Q: What does LAK on r2SCAN geometries give for an O atom (bonded to 2 In, 1 Ga and 1 Zn; 3.07 Å from the defect) at interstitial H (charge -1; as a hydroxyl; nearest metals Zn at 2.6 Å, Zn at 2.7 Å, In at 2.7 Å, In at 2.9 Å and Zn at 3.4 Å) in InGaZnO4 in the amorphous phase (remark: such values missed their lab check; a learned potential made the glass; it may ionize in a larger cell; metals trap two of the electrons, and in HSE06 such forms are almost never as stable as charge +1)?
A: The nuclear quadrupole coupling constant C_Q of ¹⁷O is 2.24 MHz.